DFT results

formula, space group, method, result
C₁₄H₁₁ClF₃N, #2, r2SCAN+rVV10, mean Bader atomic volume of carbon 10.0 Å^3; mean Bader atomic volume of hydrogen 5.9 Å^3; mean Bader atomic volume of nitrogen 13.2 Å^3; mean Bader atomic volume of chlorine 32.9 Å^3; mean Bader atomic volume of fluorine 15.4 Å^3
Th3P4-type As₄U₃, -, DFT (r2SCAN), mean Bader atomic volume of uranium 20.7 Å^3; mean Bader atomic volume of arsenic 24.3 Å^3